Simulation summary

epsilon-FeSi [P213], -4.5% biaxial strain in the (110) plane, other dimensions held by r²SCAN -> E_strain 94.86 meV atom⁻¹, mean in-plane stress (negative in compression) -35.29 GPa